compound & space group & system & functional & result \\
\hline
Pt3Cu4Al intermetallic & R3m & Au substituting for Cu (site 3 of 4), 25% Au-doped & TASK & density of states within about 0.4 eV of the Fermi level 0.534 states/eV per atom \\
Sc3Ru2NiSn3 & - & (10-10) film, about 13 Å thick (on the ordered crystal's own axes), with Ti for the outermost Sc & r²SCAN & density of states within about 0.2 eV of the Fermi level 0.605 states/eV per atom \\